First-principles data

1. the gas-phase oxygen transfer CoCp(CO) + N2O → CoOCp(CO) + N2: r²SCAN-D4//ωB97X-D3(BJ) (remark: the same calculation in ωB97M-V missed its lab check on transition metals' reaction enthalpies; a species has a lower, rearranged form) ΔrH(298 K) -139.6 kJ mol⁻¹
2. gas-phase abstraction Si(CH3)3(N(CH3)2) + OH → Si(CH3)3(N(CH2)(CH3)) + H2O: CCSD(T)//ωB97X-D3(BJ) ΔrH(298 K) -114.8 kJ mol⁻¹
3. gas-phase reaction Si(OCH3)3(CH2CH2CH3) + SiH3OH → Si(OCH3)2(OSiH3)(CH2CH2CH3) + CH3OH, second reactant: a molecular model of a lone silanol, in its smallest model; surface modeled: silica: ωB97M-V//ωB97X-D3(BJ) (remark: not checked against measurements) ΔrH(298 K) -20.9 kJ mol⁻¹, ΔG_rxn (100 °C, 1 bar) -18.9 kJ mol⁻¹, ΔG_rxn (200 °C, 1 bar) -18.0 kJ mol⁻¹, ΔG_rxn (300 °C, 1 bar) -17.0 kJ mol⁻¹, ΔG_rxn (400 °C, 1 bar) -16.0 kJ mol⁻¹
4. the gas-phase reaction Al(CH3CH(CH2)CH3)2Cl → Al(CH3CH(CH2)CH3)2 + Cl: rev-vdW-DF2//PBE0-D3(BJ) (remark: not checked against measurements) ΔrH(298 K) 497.2 kJ mol⁻¹
5. gas-phase reaction cyclo[CH2CH2CH2CH2CH2CH2] → cyclo[CH2CH2CH2CH2CH2CH] + H: r²SCAN+rVV10//PBE0-D3(BJ) ΔrH(298 K) 388.5 kJ mol⁻¹
6. gas-phase reaction Sc(Me-amd)3 → Sc(CH3NC(CH3)NCH2)(Me-amd) + HMe-amd, HMe-amd: N,N'-dimethylacetamidine, Me-amd: N,N'-dimethylacetamidinate: ωB97M(2)//PBE0-D3(BJ) (remark: not checked against measurements) ΔrH(298 K) 303.4 kJ mol⁻¹
7. gas-phase reaction AlBr2I → AlBrI + Br: CCSD(T)//PBE0-D3(BJ) (remark: not checked against measurements) ΔrH(298 K) 404.7 kJ mol⁻¹
8. gas-phase reaction Al(CH3CH(CH2)CH3)I2 → Al(CH3CHCH2)I2 + CH3: PBE0-D3(BJ) (remark: not checked against measurements) ΔrH(298 K) 312.5 kJ mol⁻¹, entropy of reaction at 298 K and 1 bar 169 J/(mol K)
9. gas-phase reaction Nb(CH3O)5 → NbO(CH3O)4 + CH3: r²SCAN-D4//PBE0-D3(BJ) (remark: not checked against measurements) ΔrH(298 K) 324.0 kJ mol⁻¹
10. gas-phase protolysis Ni(tmeda)Cl2 + HI → Ni(tmeda)ClI + HCl, tmeda: tetramethylethylenediamine: PW6B95-D3(BJ)//ωB97X-D3(BJ) (remark: the same calculation in ωB97M-V missed its lab check on transition metals' reaction enthalpies) ΔrH(298 K) -17.8 kJ mol⁻¹
11. gas-phase reaction AlH2Cp → AlHCp + H: optB88-vdW//PBE0-D3(BJ) (remark: not checked against measurements) ΔrH(298 K) 322.8 kJ mol⁻¹
12. exchange reaction BBr3(g) + AlCl3(g) → BBr2Cl(g) + AlBrCl2(g): PW6B95-D3(BJ)//ωB97X-D3(BJ) (remark: not checked against measurements) ΔrH(298 K) -10.1 kJ mol⁻¹
13. gas-phase insertion pathway from TaF5 + SiCl2 to Ta(SiCl2F)F4: PW6B95-D3(BJ)//ωB97X-D3(BJ) (remark: the same calculation in ωB97M-V missed its lab check on transition metals' reaction enthalpies) ΔrH(298 K) -100.2 kJ mol⁻¹
14. gas-phase oxidative addition CoCp(CO) + H2O → CoHCp(OH)(CO): PBE0-D3(BJ)//ωB97X-D3(BJ) (remark: the same calculation in ωB97M-V missed its lab check on transition metals' reaction enthalpies) ΔrH(298 K) 68.3 kJ mol⁻¹
15. gas-phase reaction CH3CH(CH3)CH2CH(CH3)CH3 → CH3CH(CH2)CH3 + CH3CHCH3: PBE0-D3(BJ) ΔrH(298 K) 343.3 kJ mol⁻¹, entropy of reaction at 298 K and 1 bar 216 J/(mol K)
16. gas-phase insertion pathway from GeCl4 + SiH2 to GeCl3SiH2Cl: PW6B95-D3(BJ)//ωB97X-D3(BJ) ΔrH(298 K) -280.9 kJ mol⁻¹